MnFeGaAs in P21, monoclinic by GGA-PBEsol => formation energy from the elements -0.18 eV per atom